PET-OMAD-S (machine-learned potential) run on InBP2 (P-4m2) (remark: doubtful: the cell and its end members may not have kept one structure) finished: mixing energy relative to InP and BP in the F-43m structure = 351.8 meV atom⁻¹
BLYP run on InB3P4 (#215) finished: mixing energy relative to InP and BP in the F-43m structure = 419.4 meV atom⁻¹